BaAsF5 (space group Pbcm, #57) / r²SCAN with spin–orbit coupling / valence-band spin splitting Δv 0.00 meV / VB spin-splitting coefficient α 0.00 eV Å / conduction band spin-splitting energy 0.00 meV / conduction-band spin-splitting coefficient α 0.00 eV Å
NaGaS2 (space group I-42d) / r²SCAN with spin–orbit coupling / valence-band spin splitting Δv 0.00 meV / conduction band spin-splitting energy 0.00 meV
TlCs4Br5 (space group I4, #79) / r²SCAN with spin–orbit coupling / valence-band spin splitting Δv 0.00 meV / conduction band spin-splitting energy 2 meV
PtTl2Rb2O6 (space group C2/m, #12) / r²SCAN with spin–orbit coupling / valence-band spin splitting Δv 0.00 meV / VB spin-splitting coefficient α 0.00 eV Å / conduction band spin-splitting energy 0.00 meV / conduction-band spin-splitting coefficient α 0.00 eV Å
ordered Sr0.5Ca0.5TiO3 (space group Pmc21, #26) / r²SCAN with spin–orbit coupling / valence-band spin splitting Δv 0.00 meV / conduction band spin-splitting energy 0.00 meV
GeNb2Se4 (space group P21/c) / r²SCAN with spin–orbit coupling / valence-band spin splitting Δv 0.00 meV / VB spin-splitting coefficient α 0.00 eV Å / conduction band spin-splitting energy 0.00 meV / conduction-band spin-splitting coefficient α 0.00 eV Å
Zn2SrP2 (space group P-3m1, #164) / r²SCAN with spin–orbit coupling / valence-band spin splitting Δv 0.00 meV / VB spin-splitting coefficient α 0.00 eV Å / conduction band spin-splitting energy 0.00 meV / conduction-band spin-splitting coefficient α 0.00 eV Å
Cs2Li2GeCl6 (space group C2/m) / r²SCAN with spin–orbit coupling / valence-band spin splitting Δv 0.00 meV / VB spin-splitting coefficient α 0.00 eV Å / conduction band spin-splitting energy 0.00 meV / conduction-band spin-splitting coefficient α 0.00 eV Å
C12H14O5S (space group P-1, #2) / r²SCAN with spin–orbit coupling / valence-band spin splitting Δv 0.00 meV / VB spin-splitting coefficient α 0.00 eV Å / conduction band spin-splitting energy 0.00 meV / conduction-band spin-splitting coefficient α 0.00 eV Å
Sn2IrCoNb2 (space group Pm, #6) / r²SCAN with spin–orbit coupling / valence-band spin splitting Δv 0.00 meV / conduction band spin-splitting energy 0.00 meV / conduction-band spin-splitting coefficient α 0.06 eV Å
SrPbCdO2Br2 (space group Cm) / r²SCAN with spin–orbit coupling / valence-band spin splitting Δv 3 meV / VB spin-splitting coefficient α 0.08 eV Å / conduction band spin-splitting energy 120 meV
SnLiAsF6 (space group P3, #143) / r²SCAN with spin–orbit coupling / valence-band spin splitting Δv 1 meV / conduction band spin-splitting energy 18 meV
C16H14N2O3S2 (space group P-1, #2) / r²SCAN with spin–orbit coupling / valence-band spin splitting Δv 0.00 meV / VB spin-splitting coefficient α 0.00 eV Å / conduction band spin-splitting energy 0.00 meV / conduction-band spin-splitting coefficient α 0.00 eV Å
PbInO(AsO4) (space group C2/c) / r²SCAN with spin–orbit coupling / valence-band spin splitting Δv 0.00 meV / VB spin-splitting coefficient α 0.00 eV Å / conduction band spin-splitting energy 0.00 meV / conduction-band spin-splitting coefficient α 0.00 eV Å
C15H13BrO5S (space group P-1, #2) / r²SCAN with spin–orbit coupling / valence-band spin splitting Δv 0.00 meV / VB spin-splitting coefficient α 0.00 eV Å / conduction band spin-splitting energy 0.00 meV / conduction-band spin-splitting coefficient α 0.00 eV Å
AgBaP3O9 (space group P212121, #19) / r²SCAN with spin–orbit coupling / valence-band spin splitting Δv 4 meV / conduction band spin-splitting energy 0.00 meV
ordered CdBr0.5Cl1.5 (space group Pm, #6) / r²SCAN with spin–orbit coupling / valence-band spin splitting Δv 15 meV / VB spin-splitting coefficient α 0.34 eV Å / conduction band spin-splitting energy 0.00 meV / conduction-band spin-splitting coefficient α 0.07 eV Å
Tl2AtBr (space group R-3m) / r²SCAN with spin–orbit coupling / valence-band spin splitting Δv 0.00 meV / VB spin-splitting coefficient α 0.00 eV Å / conduction band spin-splitting energy 0.00 meV / conduction-band spin-splitting coefficient α 0.00 eV Å
C15H15N3O3S (space group P-1, #2) / r²SCAN with spin–orbit coupling / valence-band spin splitting Δv 0.00 meV / VB spin-splitting coefficient α 0.00 eV Å / conduction band spin-splitting energy 0.00 meV / conduction-band spin-splitting coefficient α 0.00 eV Å
WLi6P4 (space group P63mc, #186) / r²SCAN with spin–orbit coupling / valence-band spin splitting Δv 0.00 meV / conduction band spin-splitting energy 0.00 meV
Nb2SrS4 (space group Pbcm, #57) / r²SCAN with spin–orbit coupling / valence-band spin splitting Δv 0.00 meV / VB spin-splitting coefficient α 0.00 eV Å / conduction band spin-splitting energy 0.00 meV / conduction-band spin-splitting coefficient α 0.00 eV Å
Bi3Ca5H (space group P63/mcm, #193) / r²SCAN with spin–orbit coupling / valence-band spin splitting Δv 0.00 meV / VB spin-splitting coefficient α 0.00 eV Å / conduction band spin-splitting energy 0.00 meV / conduction-band spin-splitting coefficient α 0.00 eV Å
BiCa4Te2I (space group I4/mmm, #139) / r²SCAN with spin–orbit coupling / valence-band spin splitting Δv 0.00 meV / VB spin-splitting coefficient α 0.00 eV Å / conduction band spin-splitting energy 0.00 meV / conduction-band spin-splitting coefficient α 0.00 eV Å
C9H7Br2NO2 (space group Cc, #9) / r²SCAN with spin–orbit coupling / valence-band spin splitting Δv 0.00 meV / conduction band spin-splitting energy 0.00 meV
C12H13NO4 (space group P-1, #2) / r²SCAN with spin–orbit coupling / valence-band spin splitting Δv 0.00 meV / VB spin-splitting coefficient α 0.00 eV Å / conduction band spin-splitting energy 0.00 meV / conduction-band spin-splitting coefficient α 0.00 eV Å
ThCu2Rb2S4 (space group C2/m, #12) / r²SCAN with spin–orbit coupling / valence-band spin splitting Δv 0.00 meV / VB spin-splitting coefficient α 0.00 eV Å / conduction band spin-splitting energy 0.00 meV / conduction-band spin-splitting coefficient α 0.00 eV Å
TiBrCl3 (space group Pmn21) / r²SCAN with spin–orbit coupling / valence-band spin splitting Δv 0.00 meV / VB spin-splitting coefficient α 0.08 eV Å / conduction band spin-splitting energy 0.00 meV
PdC10N2H8I2Cl2 (space group P-1, #2) / r²SCAN with spin–orbit coupling / valence-band spin splitting Δv 0.00 meV / VB spin-splitting coefficient α 0.00 eV Å / conduction band spin-splitting energy 0.00 meV / conduction-band spin-splitting coefficient α 0.00 eV Å
C13H11FO4 (space group P-1, #2) / r²SCAN with spin–orbit coupling / valence-band spin splitting Δv 0.00 meV / VB spin-splitting coefficient α 0.00 eV Å / conduction band spin-splitting energy 0.00 meV / conduction-band spin-splitting coefficient α 0.00 eV Å
ordered Rb0.5K1.5AgAs (space group Pm, #6) / r²SCAN with spin–orbit coupling / valence-band spin splitting Δv 0.00 meV / conduction band spin-splitting energy 0.00 meV / conduction-band spin-splitting coefficient α 0.11 eV Å
ScSrNaF6 (space group P-31c, #163) / r²SCAN with spin–orbit coupling / valence-band spin splitting Δv 0.00 meV / VB spin-splitting coefficient α 0.00 eV Å / conduction band spin-splitting energy 0.00 meV / conduction-band spin-splitting coefficient α 0.00 eV Å
CaRa2Te3 (space group P-3m1, #164) / r²SCAN with spin–orbit coupling / valence-band spin splitting Δv 0.00 meV / VB spin-splitting coefficient α 0.00 eV Å / conduction band spin-splitting energy 0.00 meV / conduction-band spin-splitting coefficient α 0.00 eV Å